DFT results

Cs2Eu(CO3)2 (R-3m)
functional: DFT (r2SCAN)
C–O nearest-neighbor distance: 1.29 Å
Eu–O nearest-neighbor distance: 2.48 Å
Cs–O nearest-neighbor distance: 3.07 Å

SmAuAl (Pnma)
functional: DFT (r2SCAN)
Au–Al nearest-neighbor distance: 2.64 Å
Sm–Au nearest-neighbor distance: 3.08 Å

Cs2WBr6 (Fm-3m)
functional: r2SCAN+U+rVV10
W–Br nearest-neighbor distance: 2.56 Å
Cs–Br nearest-neighbor distance: 3.78 Å

Ba2Re6S11 (R-3c)
functional: DFT (r2SCAN)
Re–S nearest-neighbor distance: 2.37 Å
Ba–S nearest-neighbor distance: 3.14 Å

Sc2AgSn (Fm-3m)
functional: DFT (r2SCAN)
Sc–Ag nearest-neighbor distance: 3.02 Å
Sc–Sn nearest-neighbor distance: 3.02 Å

Pt4Sb (Imma)
functional: DFT (r2SCAN)
shortest Pt–Pt distance: 2.67 Å
Pt–Sb nearest-neighbor distance: 2.72 Å

PHF2 (P2_12_12_1)
functional: r2SCAN+rVV10
P–H nearest-neighbor distance: 1.42 Å
P–F nearest-neighbor distance: 1.60 Å

Mn2UPuO8 (Cmmm)
functional: r2SCAN+U
Mn–O nearest-neighbor distance: 1.95 Å
Pu–O nearest-neighbor distance: 1.97 Å
U–O nearest-neighbor distance: 1.98 Å

Cs2NbSBr5 (I4mm)
functional: r2SCAN+rVV10
Nb–S nearest-neighbor distance: 2.19 Å
Nb–Br nearest-neighbor distance: 2.58 Å
Cs–Br nearest-neighbor distance: 3.72 Å

Co12Ni17 (I-43m)
functional: DFT (r2SCAN)
shortest Co–Co distance: 2.22 Å
Co–Ni nearest-neighbor distance: 2.30 Å
shortest Ni–Ni distance: 2.47 Å

K2ZnPH (P2_1/m)
functional: DFT (r2SCAN)
Zn–H nearest-neighbor distance: 1.70 Å
Zn–P nearest-neighbor distance: 2.31 Å
K–H nearest-neighbor distance: 2.75 Å

TbBiNi2O6 (R3)
functional: r2SCAN+U
Ni–O nearest-neighbor distance: 2.03 Å
Bi–O nearest-neighbor distance: 2.11 Å
Tb–O nearest-neighbor distance: 2.22 Å

Rb8At3Br4 (C2/m)
functional: r2SCAN+rVV10
Rb–Br nearest-neighbor distance: 3.46 Å
Rb–At nearest-neighbor distance: 3.58 Å

VNiPd (Pmmm)
functional: DFT (r2SCAN)
shortest Ni–Ni distance: 2.45 Å
V–Ni nearest-neighbor distance: 2.55 Å
V–Pd nearest-neighbor distance: 2.61 Å

Cs3Pa3ZrTe8 (R-3m)
functional: r2SCAN+rVV10
Zr–Te nearest-neighbor distance: 3.00 Å
Pa–Te nearest-neighbor distance: 3.11 Å
Cs–Te nearest-neighbor distance: 3.73 Å

Sr2GaN (Pnma)
functional: r2SCAN+rVV10
Ga–N nearest-neighbor distance: 1.93 Å
Sr–N nearest-neighbor distance: 2.57 Å